DFT results

[LDA] trigonal Hg3Sr2Ba (No. 164): formation energy = -0.6 eV per atom